First-principles data

compound  symmetry  case  functional  surface formation energy [J/m2]
tetragonal BaGeN2 (110) surface  I-42d, no. 122  -  r2SCAN+rVV10  1.12
trigonal CaLa3Ni4 (0001) surface  P3m1, no. 156  -  r2SCAN  0.42
tetragonal Ti2BeAl (102) surface  P4/mmm, no. 123  -  r2SCAN  1.94
CsSn2Br5  I4/mcm  (103) surface  r2SCAN+rVV10  0.21